Calculated properties

crystal  space group  system  method  remark  result
B<sub>2</sub>NP  P3m1, No. 156  -  DFT-PBEsol  doubtful: it includes the strain energy of another functional's geometry  formation enthalpy -0.34 eV per atom
Sn2AsBr  Pmn21, no. 31  -  GLLB-SC  -  average electron effective mass 0.24 m0
SnHfO<sub>4</sub>  Cmmm, No. 65  (100) facet, 6.7 Å film  DFT (LDA)  -  surface formation energy 1.09 J/m²
In<sub>2</sub>Cu<sub>3</sub>ScO<sub>6</sub>  C2/m, No. 12  (010) facet, 9.8 Å film  DFT-HSE06  -  theoretical minimum direct band gap 1.781 eV
PbPdSr<sub>4</sub>  Pmn2<sub>1</sub>, No. 31  -  PET-OMAD-S (machine-learned potential)  -  bulk modulus B 24 GPa
In<sub>2</sub>Ag<sub>3</sub>  R-3m, No. 166  -  DFT-r2SCAN  -  formation enthalpy 0.03 eV per atom
SnHfS<sub>2</sub>Se<sub>2</sub>  Pm, No. 6  -  DFT-r2SCAN  doubtful: it includes the strain energy of another functional's geometry  formation enthalpy -1.01 eV per atom
3R-NbSe2  R3m  sheet, 2 layers  PBE+D3(BJ)  -  mean density of states in a window of roughly ±0.2 eV centred on E<sub>F</sub> 0.870 states/eV per atom
ordered Mo<sub>0.5</sub>W<sub>0.5</sub>N  P-6m2, No. 187  neutral W on the Mo site, 32-atom cell  DFT-PBEsol  -  mean density of states in a window of roughly ±0.4 eV centred on E<sub>F</sub> 0.519 states/eV per atom
Cu<sub>2</sub>SrO<sub>3</sub>  Pmmn, No. 59  (100) facet, 8.0 Å film  r²SCAN+D4  -  electron affinity 4.16 eV
CrTiH  Amm2, No. 38  (110) facet, 8.7 Å film  DFT-PBE  doubtful: it includes the strain energy of another functional's geometry  surface formation energy 2.27 J/m²
ordered Sn<sub>0.5</sub>Ge<sub>0.5</sub>O<sub>2</sub>  Cmmm, No. 65  -  DFT-PBE  -  volume 11.3 Å³/atom